Calculations on UPd2Sn in I4/mmm with r2SCAN yield a total magnetic moment per atom of 0.00 μB per atom.
Calculations on CsTlCl3 in R-3 with r²SCAN+rVV10 yield a total magnetic moment per atom of 0.00 μB per atom.
Calculations on TlAlF4 in C2/c with PBEsol yield a total magnetic moment per atom of 0.00 μB per atom.
Calculations on LiBeBO3 in C2221 with r2SCAN yield a total magnetic moment per atom of 0.00 μB per atom.
Calculations on Mo2AlC MAX phase with r2SCAN yield a total magnetic moment per atom of 0.00 μB per atom.
Calculations on TiPd2Al3 in P4/mmm with r2SCAN yield a total magnetic moment per atom of 0.00 μB per atom.
Calculations on Cs4Sn3I2Br10 in C2/m with r²SCAN+rVV10 yield a total magnetic moment per atom of 0.00 μB per atom.
Calculations on EuCdSi in P63/mmc with r2SCAN yield a total magnetic moment per atom of 2.33 μB per atom.
With r2SCAN, we obtain for U3B2C in P3m1 a total magnetic moment per atom of 0.00 μB per atom.
Calculations on RbLaTiO4 in P4/nmm with r2SCAN yield a total magnetic moment per atom of 0.00 μB per atom.
With r2SCAN, we obtain for RhPS in Pmn21 a total magnetic moment per atom of 0.00 μB per atom.
Calculations on SrNiPt4Sb3 in Cmcm with r2SCAN yield a total magnetic moment per atom of 0.00 μB per atom.